Within HSE06 hybrid DFT, Zn at a substitutional site paired with Zn at a substitutional site (Zn_Si–Zn_Si) in Si (charge -1, spin 1/2, about C2h symmetry, nucleus: Si with 4 Si at 2.35 to 2.36 Å, 3.81 Å from the atom with the most spin, mean of 4 alike) (remark: probably depends on the cell's size; the isotropic part lacks core polarization) is found to have a smallest-magnitude principal value of the ²⁹Si hyperfine tensor of -2.32 MHz, a median-magnitude eigenvalue of A(²⁹Si) of -2.53 MHz and a ²⁹Si HF tensor principal value Aii (largest in magnitude) of -10.2 MHz.

Within one-shot HSE06 on r2SCAN+rVV10 orbitals and geometries, a slab model of the orthorhombic Pca21 ZrO2 (101) surface (free-standing, 4 cation layers) (polar axis c, with 3 H2O taken up on each face and 1 × (H⁺ taken off on the positive face and H⁺ added on the negative face) per 37 Å² cell) (remark: not checked against measurements; sensitive to the arrangement of H; the k-mesh can miss a band edge) is found to have an IE (positive polar face) of 6.35 eV, an IE of the P⁻ face of 6.70 eV, an E_vac − E_CBM at the positive polar face of 0.88 eV, an electron affinity (EA) on the face with negative polarisation charge of 1.23 eV and a theoretical band gap (counting any surface states) of 5.47 eV.

Within r2SCAN ΔSCF on r2SCAN+rVV10 geometries, a C atom (bonded to 3 H and N; one of 8 alike) of intact adsorbed Zr(NMe2)4 on bare alpha-Al2O3 (0001) (coverage 0.73 per nm²) (remark: not checked against measurements) is found to have a binding-energy shift of the C 1s photoelectron peak relative to the C site bonded to 3 H and N in the gas-phase TDMAZ precursor of -0.18 eV, a C 1s initial-state CLS (vs. C bonded to 3 H and N in gas-phase TDMAZr) of 0.73 eV and a final-state (screening) part of the C 1s shift (relative to C bonded to 3 H and N in gaseous Zr(NMe2)4) of -0.91 eV.

the gas-phase dissociative electron attachment e⁻ + Ti(vinyl)(OMe)3 → Ti(vinyl)(OMe)2 + OCH3⁻ was studied in r2SCAN-D4//ωB97X-D3(BJ) (remark: not checked against measurements), where its thermochemical threshold at 0 K equals 2.95 eV.

Within LAK on r2SCAN geometries, an O atom (bonded to 1 In, 1 Ga and 2 Zn; 3.25 Å from the defect) at an O vacancy (charge +2; the missing O was bonded to 1 In and 2 Zn; nearest metals In at 2.2 Å, Zn at 2.4 Å, Zn at 2.5 Å, Ga at 2.7 Å and Ga at 2.8 Å) in amorphous InGaZnO4 (remark: such values missed their lab check; a learned potential made the glass) is found to have a ¹⁷O quadrupolar coupling constant C_Q of -1.52 MHz.

Within r2SCAN+rVV10, polar orthorhombic (Pca21) Hf0.5Zr0.5O2 ((111) film at +3% biaxial strain, one quasi-random Hf16Zr16O64 cell, uniform polarization reversal through the tetragonal structure) (remark: the tetragonal structure is no minimum here, so the path may pass by others) is found to have a VTS per cation of 34.30 Å³ and a theoretical band gap (at the transition state) of 4.67 eV.

A H interstitial paired with interstitial O (H_i–O_i) in hafnium zirconium oxide (HfZrO4) in Pc (polar orthorhombic phase, Hf and Zr in alternate (001) planes, charge 0, spin 1/2, about C1 symmetry) was studied in PBEsol on HSE06 geometries (remark: this charge is never the stable one), where its total spin population on the H atoms equals 0.00 electrons, its total spin population on the Hf atoms equals -0.01 electrons, its total spin population on the O atoms equals 1.01 electrons and its total spin population on the Zr atoms equals 0.00 electrons.

Si-terminated C54 TiSi2(010) with 16.0 O atoms per nm², deposited at random and annealed (mean of 2 samples, cut with its top layer 0.72 Å above the next (Ti) layer, 163 Å² surface cell, with a the shortest axis and c the longest) was studied in r2SCAN meta-GGA (remark: the bare face reconstructs in this cell), where its avg. Si-O bond length, deposit–substrate equals 1.69 angstrom and its avg. Ti-O bond length, deposit–substrate equals 1.95 angstrom.

the surface reaction MoF6(ad) → MoF5(ad) + F(ad) on the Si termination of tetragonal MoSi2(112) in the presence of preadsorbed Si (16.9 atoms per nm²) (1.24 nm² cell) was studied in r2SCAN+rVV10//rev-vdW-DF2 (remark: the same calculation in rev-vdW-DF2 missed its lab check on clean surfaces' barriers; the layer rearranges into a lower form than its reference; the layer has a lower arrangement that the search missed; the surface itself rearranges; counts from the reactant's rearranged layer; only an estimate, as no saddle converged; further bonds break past the saddle), where its activation barrier relative to the adsorbed reactant equals 0.04 eV.

Within DFT (PBEsol), a Na interstitial (Na_i) in cuprite Cu2O (in the lowest form on its migration path) (remark: not checked against measurements) is found to have a defect relaxation volume in charge state +1 at EF = E_VBM of -1.1 Å³ and an Ω_rel for q = +1 with EF at the conduction-band minimum of 1.9 Å³.

Within r2SCAN meta-GGA, GaN in P63mc (wurtzite structure, under a constant hydrostatic tension of 2 GPa, in shear on (0001) along [1-100], other stresses relaxed, stress and strain counted from the hydrostatic state) is found to have a shear component of the Cauchy stress at an imposed shear strain of 1.4% of 1.34 GPa, a shear component of the Cauchy stress at an imposed shear strain of 3.5% of 3.36 GPa, a shear component of the Cauchy stress at an imposed shear strain of 7% of 6.63 GPa, a shear component of the Cauchy stress at an imposed shear strain of 10.5% of 9.73 GPa, a shear component of the Cauchy stress at an imposed shear strain of 14% of 12.5 GPa and a shear component of the Cauchy stress at an imposed shear strain of 17.5% of 15.0 GPa.

An O atom (neighbours Ga at 1.90 Å (which has 3 O), In at 2.21 Å (5 O), In at 2.35 Å (6 O), In at 2.41 Å (6 O); 2.64 Å from the defect) at interstitial H (charge -1; as H on metal; nearest metals Ga at 1.6 Å, Ga at 2.1 Å, Zn at 2.9 Å, Ga at 3.2 Å and Ga at 3.2 Å) in amorphous In-Ga-Zn-O (In:Ga:Zn = 2:1:2) was studied in r2SCAN ΔSCF (remark: not checked against measurements; a learned potential made the glass; usually not the lowest form at this charge; without the cell's charged background, about 0.2 eV higher per unit of positive charge), where its O 1s core-level shift (CLS) from the mean O binding energy in the pristine film equals -0.14 eV.

A C atom (bonded to 3 Si at 1.86 to 1.90 Å and 1 Al at 1.99 Å; 0.8 Å into the 4H-SiC from the interface at the C face (000-1) of 4H-SiC) in a stack of 4H-SiC(0001)/Al2O3 interface structure was studied in PBEsol ΔSCF on HSE06 geometries (remark: atoms' shifts narrowly missed their lab check; one small model of the interface), where its C 1s core-electron binding energy shift (ΔCEBE), with the 4H-SiC interior average set to zero equals 0.01 eV, its initial-state C 1s CLS relative to the 4H-SiC interior mean equals -0.05 eV and its final-state term of ΔEB(C 1s) relative to the mean line inside the 4H-SiC layer equals 0.06 eV.

Within r2SCAN+rVV10, the reaction Si-CH3 + H2O → Si-OH + CH4 of one molecule with one Si-CH3 bond in organosilicate glass (SiCOH) with two methyl groups to three Si (modelled as Si27C18O45H54) (at one 1.83 Å bond picked for a low transition state, with the attacked Si bonded to 3 O and 1 C, and the leaving C to 3 H and 1 Si at angles of 111°, 111° and 111° to the bond) (remark: the glass is a bond-switching model) is found to have a change in zero-point energy on forming the prereaction complex from the gas-phase molecule and the empty glass of 0.09 eV, a ΔZPE‡ relative to the separated gas molecule and glass host of -0.01 eV and a ZPVE correction to the reaction energy (free molecule and guest-free glass as reactants, by-product released to the gas phase) of 0.04 eV.

Within harmonic transition-state theory on r2SCAN+rVV10//rev-vdW-DF2, CH3O_ad → HCHO_ad + H_ad on IrSi (011) (Si-terminated, axes b < a < c) (remark: the same calculation in rev-vdW-DF2 missed its lab check on barriers) is found to have a base-10 logarithm of the forward reaction rate constant in s⁻¹ at 200 °C of 0.7, a base-10 logarithm of the forward reaction rate constant in s⁻¹ at 300 °C of 2.7, a base-10 logarithm of the forward reaction rate constant in s⁻¹ at 400 °C of 4.0 and a log10 kb (s⁻¹ per site, unit coverages) at 300 °C of 4.6.

Within harmonic transition-state theory on RPBE//rev-vdW-DF2, the reaction SiH* → H* + Si* on Ru(10-11) (remark: the saddle is mainly another motion than the bond's breaking) is found to have a base-10 logarithm of the forward reaction rate constant in s⁻¹ at 200 °C of 7.4, a base-10 logarithm of the forward reaction rate constant in s⁻¹ at 300 °C of 8.4, a base-10 logarithm of the forward reaction rate constant in s⁻¹ at 400 °C of 9.1 and a log10 kb (s⁻¹ per site, unit coverages) at 300 °C of 6.3.

breakdown of Mo(C2H4)I3 already adsorbed on molybdenum (110) into MoI3* and C2H4* was studied in r2SCAN+rVV10//rev-vdW-DF2 (remark: the same calculation in rev-vdW-DF2 missed its lab check; the barrier may be far too high, as the path may not begin at the reactant's lowest pose; only an estimate, as no saddle converged), where its activation barrier relative to the adsorbed reactant equals 0.67 eV.

Within r2SCAN+rVV10, bis(cyclopentadienyl)ruthenium adsorbed on SiOCH model surface of methylated a-SiO2 (2.8 Si-CH3/nm², 1.4 OH/nm²) (1.45 nm² cell) (remark: one patch of a glass that a learned potential made; the slab may have a lower form) is found to have a shortest distance from the molecule's Ru to the surface's H of 2.63 angstrom and a Q_Bader(adsorbate) of 0.05 e.

Within r2SCAN on r2SCAN+rVV10 geometries, the reaction Si-H + HF → Si-F + H2 of one molecule with one Si-H bond in silicon-rich amorphous SiN:H containing 13 at.% hydrogen (modeled as Si52N56H16) (at one 1.49 Å bond picked for a low product, with the attacked Si bonded to 1 H and 3 N, and the leaving H to 1 Si) (remark: barely checked against measurements; the glass is a bond-switching model; probably about 0.2 eV too low, to judge by coupled cluster on molecules) is found to have a reaction barrier measured from the free molecule and the empty glass of 1.20 eV and an activation energy Ea from the lowest-energy pre-reaction state at the bond of 1.26 eV.

tetragonal YC2 in I4/mmm (averaged over orientations, single crystal with fully diffuse surfaces) was studied in RPBE + a Boltzmann size-effect model (remark: not checked against measurements; its bulk resistivity comes from a calculation that missed its lab check), where its 295 K resistivity of a square nanowire, 5 nm × 5 nm cross-section equals 39.5 μΩ·cm, its 295 K resistivity of a square nanowire, 10 nm × 10 nm cross-section equals 28.4 μΩ·cm, its 295 K resistivity of a square nanowire, 20 nm × 20 nm cross-section equals 22.9 μΩ·cm and its 295 K resistivity of a square nanowire, 50 nm × 50 nm cross-section equals 19.8 μΩ·cm.

SiHCl(ads) on Cu(111) was studied in rev-vdW-DF2, where its shortest interfacial Si–Cu bond, adsorbate Si to surface Cu equals 2.30 angstrom, its Si–H bond length in the adsorbate equals 1.50 angstrom and its Si–Cl bond length in the adsorbate equals 2.10 angstrom.

Within PBE0-D3(BJ), the gas-phase reaction SnH3(hmds) → SnH2 + SiMe3(NHSiMe3) (hmds: bis(trimethylsilyl)amido) is found to have a modulus of the imaginary harmonic frequency of the transition structure of 1378 cm⁻¹, a length of the Sn-H bond being cleaved at the first-order saddle point of 1.758 angstrom, a length of the Sn-N bond being cleaved at the first-order saddle point of 2.238 angstrom and a TS N-H bond distance (bond being made) of 1.602 angstrom.

Zr-doped wurtzite Al0.75Sc0.25N with Zr on 6.25% of cation sites and charge-compensating vacancies on 2.08% of cation sites ((0001) film at +2% biaxial strain, one quasi-random Al32Sc12Zr3N48 cell, single domain) was studied in DFT (PBEsol) (remark: not checked against measurements), where its piezoelectric modulus e31 equals -0.70 C m⁻², its piezoelectric modulus e15 equals -0.10 C m⁻² and its piezoelectric modulus e31,f of a laterally clamped film equals -4.73 C m⁻².

near-interface oxygen vacancy in a-HfO2/a-InGaZnO4 (4.3 Å into the amorphous HfO2 from interface 1, at a site bonded to 3 Hf) was studied in TASK (remark: one site in one model; one charge is only metastable; a nearby site is lower; a lower state of another sort isn't counted; includes a wider rearrangement of the stack; a charge may be bound only by the small cell; a lower structure may be missing; the same calculation in HSE06 missed its lab check), where its trap energy ET − EV for the +2/0 transition, with respect to the a-InGaZnO4 valence band equals 3.56 eV.